Calculated properties

Formula & Space group & System & Theory & Remark & E − E(Cm) [meV per atom] \\
\hline
MgZnO2 & R-3m & - & rigid-ion Morse (force field) & - & -95.09 \\
4H-ZnS & - & P63mc before relaxation & DFT (PBE) & - & 0.59 \\
6H-SiC & P6$_3$mc, hexagonal & P63mc before relaxation & LAK & doubtful: it includes the strain energy of another functional's geometry & -715.2 \\
zincblende SiGe & F-43m, cubic & - & GFN1-xTB (tight binding) & - & 19.01 \\
zincblende GeC & F-43m, cubic & - & DFT (PBE) & - & -335.1 \\
SiSn & Fm-3m & - & DFT (PBEsol) & doubtful: it includes the strain energy of another functional's geometry & 12.64 \\